Simulation summary

Q: What does DFT-LDA give for cubic Sc4PSe3 (space group #221) (-2% biaxial strain in the (111) plane) (remark: doubtful)?
A: The mean density of states in a window of roughly ±0.2 eV centred on EF is 0.435 states/eV per atom.